* PbTi8Ge15O48 (P1): HSE06 volume 13.0 Å³ per atom
* CuSO4·H2O (P-1): r2SCAN energy of formation -1.19 eV per atom [lab value: formation enthalpy -1085.8 kJ/mol for CuSO4(H2O)]